Simulation summary

Compound  Space group  Case  Theory  Remark  Result
TiSi₂  Fddd, no. 70  P_Si, with a the shortest axis and c the longest  RPBE  not checked against measurements  E_f − E_f,min for P sites, Ti-rich limit bounded by zero native defect formation energy 0.00 eV; E_f − E_f,min for P sites, Si-rich limit bounded by zero native defect formation energy 0.00 eV; ΔEf relative to the most stable P site (midpoint chemical potentials) 0.00 eV
surface reaction CHCHCHCHC_ads → CHCHCHC_ads + CH_ads at the N/Ti-terminated (100) surface of TiN  -  -  harmonic transition-state theory on r2SCAN+rVV10//rev-vdW-DF2  the same calculation in rev-vdW-DF2 missed its lab check on barriers  log10 of the forward rate coefficient in s⁻¹ at 200 °C 0.6; log10 of the forward rate coefficient in s⁻¹ at 300 °C 2.7; log10 of the forward rate coefficient in s⁻¹ at 400 °C 4.2; lg(k_rev/s⁻¹) at 300 °C, site-normalised, unit coverages 9.3
Al₂O₃ layer on the (0001) surface of GaN  -  Al atom (bonded to 4 O at 1.72 to 1.81 Å; 4.6 Å into the amorphous Al2O3 from the interface at the Ga face (0001) of GaN) in a stack  PBEsol ΔSCF on HSE06 geometries  atoms' shifts narrowly missed their lab check; one small model of the interface; the glass has partly ordered; the frozen core made Al's shifts 12% off in test molecules  Al 2p chemical shift from the average binding energy in the bulk-like region of the amorphous Al₂O₃ -0.18 eV; initial-state (IS) term of the Al 2p core-level shift (CLS) with the mean line inside the amorphous Al₂O₃ taken as zero -0.17 eV; final-state part of the Al 2p CLS (vs. a-Al₂O₃ interior mean) -0.01 eV
electron-impact cracking of C₂H₅F gas to CH₃CHF⁺ + H + 2e⁻  -  parent molecule: fluoroethane  ωB97M-V//ωB97X-D3(BJ)  -  minimum energy thermochemically required for the reaction at 0 K 11.94 eV
F occupying the oxygen site in amorphous 2:3:1 In-Ga-Zn oxide  -  at an O site originally bonded to Ga at 1.86 Å, In at 2.05 Å, Ga at 2.23 Å, Fermi level at the conduction band minimum, against ½F2 and ½O2  DFT-r2SCAN  a learned potential made the glass; not checked against measurements; one site in one model; may include the glass's own relaxation  energy of formation for charge state +1 -0.86 eV; energy of formation for charge state -1 -0.14 eV
monolayer H-MoTe2 on a polar monolayer of α-In2Se3-type Ga2S3  -  1×1 on 1×1 cells, the polar layer strained to fit, the polar layer's dipole towards H-MoTe2, which lies on its fourfold side  HSE06 on r2SCAN+rVV10 geometries  not checked against measurements  calculated Eg 1.53 eV
HfZrO₄  Pc, no. 7  Al_Hf–Hᵢ pair, polar orthorhombic phase, Hf and Zr in alternate (001) planes, charge -2, C1 symmetry  HSE06 at r2SCAN's lattice  -  length of the H–Zr bond at the defect center in a supercell of 96 lattice sites with single-k-point sampling 1.980 angstrom
Si  -  C_Si–Pt_Si pair, charge -1, Cs but nearly C3v symmetry, local vibrational mode: the 2nd highest of 2  PBEsol at r2SCAN's lattice  -  harmonic wavenumber for a supercell of 64 lattice sites with single-k-point sampling 669 cm^-1
the gas-phase reaction Sn(NMe2)2(OiPr)2 → Sn(NMe2)(OiPr)2 + NMe2  -  -  PBE0-D3(BJ)  not checked against measurements  BDE at 298 K 218.8 kJ mol⁻¹; reaction entropy change at 298 K, 1 bar 216 J/(mol K)
ZrO₂ (polar orthorhombic Pca2₁) doped with Sr on 3.12% of the cation sublattice and charge-balanced by vacancies on 1.56% of O sites  -  (111) film at -1% biaxial strain, one quasi-random Zr31SrO63 cell, uniform polarization reversal with oxygen crossing the cation planes, through Pbcm  DFT (LDA)  the same calculation in r2SCAN+rVV10 missed its lab check; real films switch at far lower fields  intrinsic coercive field for forward switching, from the steepest slope of the energy path 16.5 MV/cm; intrinsic coercive field from the maximum slope of the switching path, backward 15.5 MV/cm
monoclinic HfO₂  P2₁/c, no. 14  Mn_Hf, net spin 3 μB at charge 0 and 4 μB at charge -1  DFT-HSE06  -  total mass-weighted distortion ΔQ (0/-1) 2.55 amu^½ Å; largest atomic displacement between the 0 and -1 charge states 0.24 angstrom
SrPd₂P₂  I4/mmm, no. 139  r2SCAN structure  LAK + Boltzmann transport with a constant mean free path  the same calculation in r2SCAN missed its lab check; the mean Hall coefficient's sign depends on the scattering that is assumed  ordinary RH at 295 K (H ∥ a, low-field limit, negative if electron-like) 0.199 ×10⁻¹⁰ m³/C; ordinary weak-field Hall coefficient at 295 K with the field along the c axis (negative for electron-like carriers) 0.243 ×10⁻¹⁰ m³/C; orientationally averaged weak-field ordinary Hall coefficient at 295 K 0.213 ×10⁻¹⁰ m³/C
the aqueous cleavage of the Ti-N bond of Ti(OOH)(OH)2-NHTi(OH)3 (a cluster model of titanium nitride in peroxide) by OH⁻  -  3 further explicit waters, etchant at 1 mol/L, hydrolysis  ωB97M-V/SMD//B3LYP-D4  this method missed its lab check; the metal has fewer neighbors than in many solids, so may react far more easily than its film; the metal may hold too few waters; ωB97M-V's barriers on metals are below measured ones; forms with a further bridge, which can be much lower, were left out  gas-phase electronic contribution to the activation free energy at 25 °C -8.2 kJ mol⁻¹; continuum solvation correction ΔΔG_solv to the free-energy barrier at 25 °C 25.1 kJ mol⁻¹; contribution of the zero-point energy change to the free energy of activation at 25 °C -7.4 kJ mol⁻¹; thermal enthalpy contribution to the Gibbs free energy of activation at 25 °C -1.5 kJ mol⁻¹; −TΔS contribution to ΔG‡ at 25 °C 3.5 kJ mol⁻¹
hafnon (HfSiO₄)  -  Zn_Hf, in its lowest form at each charge  DFT-HSE06  not checked against measurements  charge-state -2 relaxation volume, Fermi level pinned to the valence band edge 2.8 Å^3; relaxation volume at charge -2, Fermi level at the bottom of the conduction band -5.1 Å^3; slope of defect formation energy vs. (001) biaxial tensile strain, charge state -2, Fermi level at VBM 14 meV/%; dE_f/dε (uniaxial stress ∥ [100], tensile ε > 0, q = -2, EF = E_VBM) 7 meV/%
the gas-phase ion-pair formation e⁻ + SeH(SH) → SeH⁺ + SH⁻ + e⁻  -  -  ωB97M-V//ωB97X-D3(BJ)  not checked against measurements  minimum energy thermochemically required for the reaction at 0 K 9.83 eV
the reaction SiF(CH3)3* → Si(CH3)3* + F* on Ir(111)  -  -  RPBE//rev-vdW-DF2  the reactant is unbound in this method, so this means little  activation energy from the adsorbed reactant 1.67 eV
Mo(NH2)(HF)F3 adsorbed on Mo/N-terminated β-Mo2N(001)  -  -  rev-vdW-DF2  -  nearest-neighbour distance from adsorbate Mo to surface Mo 2.76 angstrom; minimum bond length from adsorbed-species fluorine to surface molybdenum 2.12 angstrom; minimum bond length from adsorbed-species nitrogen to surface molybdenum 2.15 angstrom; r_max(Mo–F), adsorbate-internal bonds 2.46 angstrom; F–H bond length in the adsorbate 0.95 angstrom; Mo–N bond length in the adsorbate 2.06 angstrom
one Mn atom on free-standing pristine monolayer 1T-TiS2  -  -  HSE06+rVV10 on r2SCAN+rVV10 geometries  the same calculation in r2SCAN+rVV10 missed its lab check  −ΔE_ads at the most stable site, relative to the free atom 2.92 eV; ΔETS for atom permeation, referenced to the gas-phase atom -0.58 eV
an O vacancy near the interface of amorphous Al2O3 on amorphous InGaZnO4  -  0.2 Å into the amorphous InGaZnO4 from interface 1, total charge +2, reaction: H in the O vacancy + H on a nearby anion → the vacancy + H2  HISS + transition-state theory with a kT/h prefactor  one path at one site in one model; not checked against measurements  decadic logarithm of the forward rate constant in 1/s, corrected for zero-point energy, at 125 °C -6.8; decadic logarithm of the forward rate constant in 1/s, corrected for zero-point energy, at 400 °C 1.5; log10(k_rev/s⁻¹) with zero-point energy correction at 125 °C 2.3; log10(k_rev/s⁻¹) with zero-point energy correction at 400 °C 6.9
Me2NNH2 adsorbed on α-cristobalite SiO2(101) with 4.9 single silanols per nm²  -  coverage 0.61 per nm², intact  rev-vdW-DF2//r2SCAN+rVV10  the same calculation in r2SCAN+rVV10 missed its lab check  energy of adsorption, negative when adsorption is favorable -0.98 eV
monoclinic ZrO₂  -  V_O–V_Zr pair, charge -3, spin 1/2, on the O site with 3 Zr at a mean 2.09 Å, about C1 symmetry, nucleus: O with 4 Zr at 2.13 to 2.31 Å, 5.55 Å from the atom with the most spin  PBEsol on HSE06 geometries  -  isotropic hyperfine interaction with the oxygen-17 nucleus -5.36 MHz; anisotropic ¹⁷O hyperfine coupling constant b (A∥ = a + 2b) -0.99 MHz; oxygen-17 quadrupole coupling constant (QCC) -0.86 MHz; site spin magnetisation (Voronoi-cell integration) 0.009 electrons
an O vacancy in amorphous In-Zn oxide (In:Zn = 1:5)  -  150-atom sample no. 6  DD-PBE0  a learned potential made the glass; not checked against measurements; corrected for the glass's own relaxation  energy of the conduction band minimum relative to the (+2/0) transition level, between each charge state's most favourable site 0.06 eV
LaSi2  I41/amd  stoichiometric crystal  RPBE + transition-state theory with r2SCAN vibrations  the same calculation in r2SCAN missed its lab check on diffusion in compounds; leaves out a mechanism that could be faster; a lower path may exist  Ea of Si net-transport diffusivity (not tracer) at 300 °C, ∥ c 1.19 eV; log₁₀(Dc / cm² s⁻¹) for net Si transport at 100 °C (non-tracer) -17.9; log₁₀(Dc / cm² s⁻¹) for net Si transport at 300 °C (non-tracer) -12.2; log₁₀(Dc / cm² s⁻¹) for net Si transport at 400 °C (non-tracer) -10.7
gas-phase dissociative attachment (e + GaCl₂(OCH₂CF₃) → OCH₂CF₃⁻ + GaCl₂)  -  -  B2GP-PLYP-D3(BJ)//ωB97X-D3(BJ)  not checked against measurements  minimum energy thermochemically required for the reaction at 0 K 1.37 eV
non-crystalline InGaZnO₄  -  O atom (bonded to 4 In; 2.79 Å from the defect) at interstitial H (charge -1; as H on metal; nearest metals Zn at 1.8 Å, In at 1.8 Å, In at 2.6 Å, In at 3.2 Å and Ga at 3.3 Å)  DFT-r2SCAN  not checked against measurements; a learned potential made the glass; usually not the lowest form at this charge; includes a lasting rearrangement of the glass; without the cell's charged background, about 0.2 eV higher per unit of positive charge; with the core hole its sign may differ  O 1s BE shift (initial state only) vs. mean O BE of the defect-free film -0.45 eV; O 1s BE shift (initial state only, same atom, defective minus pristine) -0.09 eV
grain-boundary C in bcc Mo (Σ5 (001) twist)  -  1.01 solute atoms per nm²  DFT-PBEsol  the same calculation in r2SCAN missed its lab check  strongest-binding-site segregation energy, relative to the most stable site in bulk Mo (negative if bound) -2.89 eV
ε-TaN(101̄1) surface reaction Ta(CH₃)₂(NH₂)Cl₂(ad) + H(ad) → Ta(CH₃)(NH₂)Cl₂(ad) + CH₄(ad) (N termination)  -  -  optB88-vdW//rev-vdW-DF2  the same calculation in rev-vdW-DF2 missed its lab check  energy barrier measured from the isolated adsorbed reactants 1.44 eV
non-crystalline In–Ga–Zn oxide with [In]:[Ga]:[Zn] = 1:4:1  -  H atom (neighbours Ga at 1.87 Å (which has 4 O); nearest O at 2.55 and 2.75 Å; H at 0.908 Å) at an O vacancy holding two H (charge +1; as H2; the missing O was bonded to 1 In and 2 Ga; nearest metals Ga at 2.1 Å, In at 2.5 Å, Ga at 2.6 Å, Ga at 2.9 Å and Ga at 3.4 Å)  LAK on r2SCAN geometries  a learned potential made the glass; this form is never the stable one in HSE06  integrated s spin density within the atom's PAW sphere 0.069 electrons
gas-phase dissociative electron attachment e⁻ + Ir(hfac)(cod) → Ir(hfac)⁻ + cod  -  cod: 1,5-cyclooctadiene, hfac: hexafluoroacetylacetonato  B2GP-PLYP-D3(BJ)//ωB97X-D3(BJ)  not checked against measurements  minimum energy thermochemically required for the reaction at 0 K 4.04 eV
SiClF₂* → SiClF* + F* on Ni/Si-terminated NiSi(111)  -  -  r2SCAN+rVV10//rev-vdW-DF2  not checked against measurements  reaction energy at infinite separation of the adsorbed species -0.43 eV
N(CH₃)₂ loss from AlH₂(N(CH₃)₂)* to give AlH₂* + N(CH₃)₂* on Al₃Ti(110) (Al-terminated)  -  -  r2SCAN+rVV10//rev-vdW-DF2  the same calculation in rev-vdW-DF2 missed its lab check  activation energy from the adsorbed reactant 0.94 eV; saddle-point energy with respect to the gaseous reactant -1.57 eV
Nb  Im3̄m, no. 229  freestanding 2.99-nm-thick (100)-oriented thin film, 18 atomic layers, 300 K, current along [001]  DFT-r2SCAN  not checked against measurements  G_ball/W 55.2 G₀/nm; ballistic conductance normalised to cross-sectional area 1.43 ×10¹⁵ S/m²; ballistic conductance per unit area normalised by its bulk value 0.750; fraction of bulk conductivity at the same constant scattering time 0.631